DFT results

r2SCAN run on MnPtAl [P63/mmc] finished: volume per atom = 15 A^3/atom
DD-r2SCANH with spin-orbit coupling run on Te2S7 [C2] finished: offset of the lowest direct gap above the band gap computed with DD-r²SCANH = 0.38 eV
r2SCAN+rVV10 with independent particles and HSE06's gap run on RbAg2VS4 [Ama2], gap: HSE06, wavelength: 589, thickness: 500 finished: ion-clamped dielectric constant within the independent-particle approximation (IPA) = 5.88
r2SCAN+U run on K2CoGaO4 [C2] finished: largest atomic magnetic moment = 2.76 μB, magnetization = 0.00 T, E(lowest non-FM order) − E(FM) = -229 meV per magnetic atom